Calculated properties

[r2SCAN] PuOsH5 (Cmcm): E_f = -0.39 eV/atom
[r2SCAN] proustite silver thioarsenite: rate of change of the band gap with pressure = -85.1 meV/GPa, calculated volumetric deformation potential of the energy gap = 2.57 eV, calculated volume deformation potential of the minimum direct band gap = 0.72 eV, B = 30.2 GPa; vs experiment: bulk modulus = 36.8 GPa (proustite, single crystal, 298 K, adiabatic)